Computed values

DFT (r2SCAN) run on Er2ZrS5 in Pnma finished: electric field gradient Vzz at Zr = 4.27 ×10²¹ V/m², zirconium electric field gradient (EFG) asymmetry parameter = 0.84, abs(CQ) for Zr = 18.2 MHz, highest-frequency Zr NQR line = 4.93 MHz
DFT (r2SCAN) run on Mg5Au2In2 in Cmce finished: electric field gradient Vzz at In = 6.94 ×10²¹ V/m², indium electric field gradient (EFG) asymmetry parameter = 0.49, abs(CQ) for In = 129 MHz, highest-frequency In NQR line = 21.2 MHz
DFT (r2SCAN) run on Au8AlSn2 in C2/m finished: electric field gradient Vzz at Al = -1.57 ×10²¹ V/m², aluminum electric field gradient (EFG) asymmetry parameter = 0.79, abs(CQ) for Al = 5.57 MHz, highest-frequency Al NQR line = 1.52 MHz, electric field gradient Vzz at Sn = 7.84 ×10²¹ V/m², tin electric field gradient (EFG) asymmetry parameter = 0.22
DFT (r2SCAN) run on Y3CuSnSe7 in P63 finished: electric field gradient Vzz at Y = -4.99 ×10²¹ V/m², yttrium electric field gradient (EFG) asymmetry parameter = 0.32, electric field gradient Vzz at Cu = 8.17 ×10²¹ V/m², copper electric field gradient (EFG) asymmetry parameter = 0.00, abs(CQ) for Cu = 43.5 MHz, highest-frequency Cu NQR line = 21.7 MHz